compound, symmetry, method, result
barium cerium oxide BaCe2O4, "Pnma, #62", r2SCAN+U and HSE06, electronic permittivity 4.07; ionic permittivity 19.5; refractive index 2.02; birefringence 0.038; reflectance below the gap 0.114; electronic polarisability 14.8 Å³ per formula unit
C4H6DyFO6, "C2/m, #12", HSE06, electronic permittivity 2.52; refractive index 1.59; birefringence 0.169; reflectance below the gap 0.051; electronic polarisability 13.5 Å³ per formula unit
AgNiCo2F8, Cmmm, HSE06, electronic permittivity 3.20; refractive index 1.79; birefringence 0.116; reflectance below the gap 0.080; electronic polarisability 14.8 Å³ per formula unit
YI3, R-3, r2SCAN and r2SCAN+rVV10, electronic permittivity 4.14; ionic permittivity 2.62; refractive index 2.03; birefringence 0.104; reflectance below the gap 0.116; electronic polarisability 20.6 Å³ per formula unit